Compound; Symmetry; Case; Functional; Remark; E_form (EF at midgap) [eV]; Lowest-formation-energy charge state at midgap [e]
Al3N4Y; Cm, No. 8; Al-site La, an ordered alloy, on the 2a site with 4 N neighbours at a mean 1.96 Å, with the pure elements as reservoirs; rev-vdW-DF2 with HSE06 band edges; "not converged with the cell's size; not checked against measurements"; 0.76; 0.00